| formula | space group | case | theory | remark | result |
|---|---|---|---|---|---|
| α-aluminum(III) oxide | - | C atom occupying an O lattice site (C$_\text{O}$), charge +3, spin 1/2, about C1 symmetry, nucleus: O with 1 C at 1.43 Å and 3 Al at 1.95 to 2.07 Å, 1.43 Å from the atom with the most spin | PBEsol on HSE06 geometries | - | isotropic hyperfine interaction with the oxygen-17 nucleus -2.96 MHz; b(¹⁷O) in A∥ = a + 2b -12.7 MHz; oxygen-17 quadrupole coupling constant (QCC) -7.22 MHz; net unpaired spin inside the atomic Voronoi polyhedron 0.070 electrons |
| m-hafnium(IV) oxide | - | W atom occupying a Hf lattice site (W$_\text{Hf}$), charge +1, spin 1/2, about C1 symmetry, nucleus: O with 1 W at 2.05 Å and 3 Hf at 2.18 to 2.29 Å, 2.05 Å from the atom with the most spin | PBEsol on HSE06 geometries | - | isotropic hyperfine interaction with the oxygen-17 nucleus 1.18 MHz; b(¹⁷O) in A∥ = a + 2b -3.28 MHz; oxygen-17 quadrupole coupling constant (QCC) -2.16 MHz; net unpaired spin inside the atomic Voronoi polyhedron 0.028 electrons |
| m-zirconium(IV) oxide | - | As atom occupying a Zr lattice site (As$_\text{Zr}$), charge -2, spin 1/2, about C1 symmetry, nucleus: O with 3 Zr at 2.05 to 2.16 Å, 2.42 Å from the atom with the most spin | HSE | this charge is never the stable one | isotropic hyperfine interaction with the oxygen-17 nucleus -24.6 MHz; b(¹⁷O) in A∥ = a + 2b -4.67 MHz; net unpaired spin inside the atomic Voronoi polyhedron 0.042 electrons; PAW-sphere s spin population of the atom 0.003 electrons; l = 1 component of the spin population in the atom's PAW sphere 0.020 electrons |
| indium gallium zinc oxide (InGaZnO4) | P2/m | technetium at the gallium position, Ga and Zn ordered in rows, charge +2, spin 1, about Cs symmetry, nucleus: O with 1 Tc at 1.94 Å and 3 In at 2.25 to 2.31 Å, 1.94 Å from the atom with the most spin | DD-PBE0 on HSE06 geometries | - | isotropic hyperfine interaction with the oxygen-17 nucleus -2.19 MHz; b(¹⁷O) in A∥ = a + 2b 4.54 MHz; oxygen-17 quadrupole coupling constant (QCC) -2.58 MHz; net unpaired spin inside the atomic Voronoi polyhedron 0.106 electrons |
| quartz (silicon(IV) oxide) | #154 | Mg atom occupying a Si lattice site (Mg$_\text{Si}$), charge -1, spin 1/2, about C1 symmetry, nucleus: O with 1 Si at 1.57 Å and 1 Mg at 1.88 Å, 2.76 Å from the atom with the most spin | DD-PBE0 on HSE06 geometries | HSE06, which gave the structure, may spread the hole too far | isotropic hyperfine interaction with the oxygen-17 nucleus -16.8 MHz; b(¹⁷O) in A∥ = a + 2b -9.30 MHz; oxygen-17 quadrupole coupling constant (QCC) 1.81 MHz; net unpaired spin inside the atomic Voronoi polyhedron 0.052 electrons |
| β-gallium sesquioxide | - | complex formed by a Fe atom occupying a Ga lattice site and a H interstitial defect (Fe$_\text{Ga}$–H$_\text{i}$), charge +1, spin 5/2, on the Ga site with 6 O at a mean 2.00 Å, about Cs symmetry, nucleus: O with 2 Ga at 1.84 to 1.96 Å and 1 Fe at 1.92 Å, 1.92 Å from the atom with the most spin, mean of 2 alike | HSE | - | isotropic hyperfine interaction with the oxygen-17 nucleus -13.7 MHz; b(¹⁷O) in A∥ = a + 2b -2.19 MHz; oxygen-17 quadrupole coupling constant (QCC) 4.10 MHz; quadrupole asymmetry parameter 0.66; net unpaired spin inside the atomic Voronoi polyhedron 0.157 electrons; PAW-sphere s spin population of the atom 0.008 electrons |